Computed values

- AlScMg3SiO8 (Cm): DFT-LDA (remark: doubtful: it includes the strain energy of another functional's geometry) energy of mixing ΔE_mix (reference states: Mg3Sc2SiO8 and Mg3Al2SiO8, both in space group Cm) 23.53 meV per atom